DFT results

compound & symmetry & case & functional & remark & result & measured \\
\hline
Ta4Nb2C3 & P3m1 & - & DFT (PBEsol) & - & volume 13.7 Å³/atom & - \\
Nb$_{3}$W$_{5}$ & Im$\bar{3}$m & - & PET-OMat-S (machine-learned potential) & - & lowest optical phonon at the zone centre (negative if imaginary) 134.0 cm⁻¹ & - \\
V$_{2}$MoCrN$_{4}$ & P$\bar{6}$m2 & - & r2SCAN meta-GGA & - & elastic constant C33 835.7 GPa; elastic constant C44 242.1 GPa; Poisson's ratio (Hill average) 0.221; longitudinal speed of sound in a polycrystal 9.704 km/s; transverse speed of sound in a polycrystal 5.806 km/s; elastic Debye temperature 926.2 K & - \\
Co$_{3}$Ni$_{4}$ & R3 & sheared by +4.5% between the [1$\bar{1}$00] and [0001] axes & PET-OMat-S (machine-learned potential) & - & energy relative to the unstrained cell 6.033 meV/atom; shear stress 4.047 GPa & - \\
Hf$_{2}$PtS$_{2}$Se$_{4}$ & Cm & uniaxial strain ∥ [001]: -2% & evGW0@r2SCAN & - & calculated smallest direct gap 1.811 eV & - \\
PuBi & Fm-3m & - & DFT-LDA & - & elastic Debye temperature 165.2 K & - \\
TaCr$_{4}$Al$_{3}$ & P4/mmm & - & DFT (PBEsol) & - & volume 13.9 Å³/atom & - \\
Ga$_{8}$Pb & I4/mmm & - & DFT (PBEsol) & - & formation energy 0.05 eV/atom & - \\
ordered RbTe₀.₅Se₀.₅S₂ & No. 1 & uniaxial [001] strain of +1.2% & HSE06 hybrid DFT & - & electron effective mass 0.88 m_e & - \\
KBiSn2O6 & R3 & - & r2SCAN meta-GGA & - & volume 13.6 Å³/atom & - \\
PuAl$_{3}$ & Pm$\bar{3}$m & - & MACE-MPA-0 (machine-learned potential) & - & volume 19.5 Å³/atom & - \\
ZrIrGa$_{5}$ & P4/mmm & (001) biaxial strain, ε = -2% & DFT (PBEsol) & doubtful & energy relative to the unstrained cell 8.562 meV/atom & - \\
MgLaFe$_{2}$Sb$_{2}$ & P$\bar{3}$m1 & - & PET-OMat-S (machine-learned potential) & - & volume 20.6 Å³/atom & - \\
Sc$_{2}$Rh$_{4}$ZnAl & R$\bar{3}$m & - & DFT (PBEsol) & - & elastic constant C33 288.6 GPa; elastic constant C44 75.98 GPa; Poisson's ratio (Hill average) 0.307; longitudinal speed of sound in a polycrystal 5.754 km/s; transverse speed of sound in a polycrystal 3.035 km/s; elastic Debye temperature 414.0 K & - \\
SrCu$_{3}$InS$_{4}$ & Ama2 & - & PET-OMat-S (machine-learned potential) & - & shear modulus (Hill average) 22.30 GPa; Young's modulus (Hill average) 59.30 GPa; Poisson's ratio (Hill average) 0.330; longitudinal speed of sound in a polycrystal 4.328 km/s; transverse speed of sound in a polycrystal 2.182 km/s; elastic Debye temperature 266.0 K & - \\
antiperovskite Sr3SnO & Pm-3m & -2% biaxial strain in the (001) plane & r2SCAN meta-GGA & - & reflectance at 589 nm 33.31 %; refractive index at 589 nm 3.188; extinction coefficient at 589 nm 1.257; refractive index at 193 nm 1.076; extinction coefficient at 193 nm 1.398 & - \\
Y4Zn4AlPb & P4/m & -2.4% biaxial strain in the (100) plane, other dimensions held & r2SCAN meta-GGA & - & calculated band gap 0.00 eV & - \\
MnFe$_{8}$Co$_{2}$Ni & Pmm2 & in the MnFe$_{8}$Pt$_{2}$Ni lattice & HSE06 hybrid DFT & doubtful: the cell isn't fully relaxed & calculated band gap 0.00 eV & - \\
VTaSiC$_{3}$ & P3m1 & uniaxial strain ∥ [1$\bar{1}$00]: -0.5% & DFT (PBEsol) & - & density of states within about 0.2 eV of the Fermi level 0.463 states/eV per atom; energy relative to the unstrained cell 0.290 meV/atom; uniaxial stress, positive in tension -1.435 GPa & - \\
Au2N4TeSe & P-1 & P-1 order with 67% unlike pairs & r2SCAN+D3(BJ) & - & energy relative to the P1 order -2.965 meV/atom & - \\
COS & R3m & - & HSE06+D3 & - & lattice constant a 6.355 Å; lattice constant c 5.883 Å; density 1.454 g/cm³; mean distance to the nearest neighbour 1.290 Å; shortest distance from S to its first shell of neighbours 1.547 Å; longest distance from S to its first shell of neighbours 1.547 Å & a = 6.21, c = 5.87 Å (F0_2, below 135 K) \\
Ga6PAs5 & C2 & - & GFN1-xTB (tight binding) & - & bulk modulus 58 GPa & - \\
K$_{2}$PdNiH$_{6}$ & P$\bar{3}$m1 & - & MACE-MPA-0 (machine-learned potential) & - & shear modulus (Hill average) 15.79 GPa; Young's modulus (Hill average) 41.18 GPa; elastic constant C11 47.74 GPa; elastic constant C12 21.28 GPa; elastic constant C13 8.77 GPa; elastic constant C33 176.4 GPa & - \\
Ga$_{6}$AlN$_{2}$As$_{5}$ & Cm & - & DFT (PBEsol) & - & volume 18.8 Å³/atom & - \\
Ga$_{4}$Al$_{3}$As$_{7}$ & C2 & C2 ordered phase, 62% dissimilar pairs & rev-vdW-DF2 & doubtful: it includes the strain energy of another functional's geometry & formation energy -0.39 eV/atom & - \\
Rb2MnF6 & P63mc & spins ferromagnetic & WC & - & magnetic moment 0.33 μB/atom & - \\
Zr$_{4}$Pd$_{4}$In$_{2}$BiSb & I$\bar{4}$ & (001) biaxial strain, ε = +1% & PET-OMAD-S (machine-learned potential) & - & volume 21.4 Å³/atom & - \\
MnSn$_{2}$TaO$_{8}$ & Immm & - & r2SCAN meta-GGA & - & largest spin moment on one atom 3.475 μB; energy relative to the Cmmm order 10.65 meV/atom & - \\
MgGe$_{6}$ & Cmcm & in the NaGe$_{6}$ lattice & HSE06 hybrid DFT & - & density of states within about 0.4 eV of the Fermi level 0.262 states/eV per atom & - \\
K$_{5}$CuAs$_{2}$ & R$\bar{3}$m & - & r2SCAN meta-GGA & doubtful & hole mass (harmonic mean over directions) 1.476 m_e & - \\
In4AlP4Sb & Imm2 & - & MACE-MPA-0 (machine-learned potential) & - & shear modulus (Hill average) 26.13 GPa; Young's modulus (Hill average) 69.18 GPa; Poisson's ratio (Hill average) 0.324; Vickers hardness (empirical estimate) 3.946 GPa; longitudinal speed of sound in a polycrystal 4.714 km/s; transverse speed of sound in a polycrystal 2.406 km/s & - \\
Sr$_{2}$Ca$_{2}$AsBiO & I4mm & (110) biaxial strain, ε = +1.5% & r2SCAN meta-GGA & - & onset of strong absorption (10 per μm) 2.315 eV; reflectance at 589 nm 29.10 %; refractive index at 589 nm 3.324; refractive index at 193 nm 1.226; extinction coefficient at 193 nm 1.725 & - \\